According to HSE06, a pair made of a titanium-on-hafnium substitution and a zirconium-on-hafnium substitution (TiHf–ZrHf) in o-HfO2 in Pca21 (charge +1, spin 1/2, about C1 symmetry, nucleus: Hf with 7 O at 2.03 to 2.26 Å, 2.26 Å from the atom with the most spin) (remark: hardly checked against measurements for such a metal; a lower, rearranged state exists; the electron may be partly the host's own; the isotropic part lacks core polarization) has a ¹⁷⁷Hf A-tensor eigenvalue of smallest magnitude of -8.89 MHz, a principal component of A(¹⁷⁷Hf) with the second-largest magnitude of -9.54 MHz and a hafnium-177 hyperfine interaction tensor eigenvalue farthest from zero of -9.96 MHz.
At the HSE06 level, Rh on Hf's site in HfZrO4 in Pc (polar orthorhombic phase, Hf and Zr in alternate (001) planes, charge +1, spin 1, about C1 symmetry, nucleus: Hf with 7 O at 2.02 to 2.40 Å, 3.43 Å from the atom with the most spin) (remark: hardly checked against measurements for such a metal; the isotropic part lacks core polarization) shows a ¹⁷⁷Hf A-tensor eigenvalue of smallest magnitude of 2.62 MHz, a principal component of A(¹⁷⁷Hf) with the second-largest magnitude of 2.85 MHz and a hafnium-177 hyperfine interaction tensor eigenvalue farthest from zero of 4.39 MHz.